Computed values

## Co2V3SiN in Fd-3m
r²SCAN results
formation energy: -0.77 eV per atom

## Mo8BS16Br3 in R3
r²SCAN+rVV10 results
formation energy: -0.92 eV per atom

## Sr4Dy2NiGa2O11 in C2/m
r²SCAN results
formation energy: -2.83 eV per atom

## Pd3MgO6 in Cmmm
HSE06 results
formation energy: -0.87 eV per atom

## K3NaCaC3N6 in R-3m
r²SCAN results
formation energy: -0.75 eV per atom

## Y4As3Se in I4/mmm
r²SCAN results
formation energy: -1.93 eV per atom

## Be2NiCo in P4/mmm
r²SCAN+rVV10 results
formation energy: -0.34 eV per atom

## CuHoO3 in P6_3cm
r²SCAN+U results
formation energy: -2.29 eV per atom

## Al2BeSiN4 in I-4
r²SCAN+rVV10 results
formation energy: -1.53 eV per atom

## alpha-KrF2
r²SCAN+rVV10 results
formation energy: -0.15 eV per atom
observed: KrF2 (solid): formation enthalpy = 18.8 kJ/mol (298 K)

## Ba10HgPtV6O24 in P3m1
r²SCAN+U results
formation energy: -2.84 eV per atom

## Gd2CdO4 in Fd-3m
r²SCAN results
formation energy: -2.91 eV per atom